Calculated properties

- ordered AlP<sub>0.25</sub>As<sub>0.5</sub>Sb<sub>0.25</sub>(100) surface (I-42m, No. 121), film thickness 11.5 Å: r2SCAN calculated E<sub>gap</sub> 0.56 eV
- IrSiTe (P2<sub>1</sub>/c, No. 14): HSEsol calculated E<sub>gap</sub> 1.59 eV
- Ag<sub>2</sub>GaS<sub>3</sub>(010) surface (Cc, No. 9), film thickness 17.9 Å: HSE06 calculated E<sub>gap</sub> 0.00 eV
- Ti<sub>2</sub>Co<sub>3</sub>Si(10-10) surface (P6<sub>3</sub>/mmc, No. 194), film thickness 8.3 Å: HISS calculated E<sub>gap</sub> 0.00 eV